Computed values

Within DFT (r2SCAN), the (110) surface of tetragonal HfZr<sub>3</sub>NbN<sub>5</sub> (I4mm) (9.0 Å thin film) is found to have a work function of 2.21 eV. The (110) surface of monoclinic BiTeS (C2/m) (12.3 Å thin film) was studied in DFT (r2SCAN), where its work function equals 4.36 eV. Within DFT (r2SCAN), the (11-20) surface of trigonal HfTiAsP (P-3m1) (3.6 Å thin film) (remark: doubtful) is found to have a work function of 4.79 eV. Within DFT (PBEsol), a (101) slab of Ti<sub>3</sub>Ir<sub>2</sub>Pt (thickness ≈ 11 Å, indexed as {301} in the underlying tetragonal cell, Co substituted for the outermost Ir) is found to have a work function of 4.29 eV. The (10-10) surface of La2Sc (R32) (7.1 Å film) was studied in DFT (r2SCAN), where its work function equals 2.78 eV. The (101) surface of NiCu4Al5 (P4/mmm) (11.6 Å film) was studied in DFT (PBEsol), where its work function equals 4.51 eV. The (001) surface of orthorhombic Mo<sub>2</sub>C (Pnnm) (10.5 Å thin film) was studied in DFT (r2SCAN), where its work function equals 4.39 eV. Measurements on Mo2C (phase not stated) find a work function of 4.74 eV. Within rev-vdW-DF2, the (100) surface of orthorhombic VNiSi (Pnma) (14.8 Å thin film) is found to have a work function of 4.98 eV.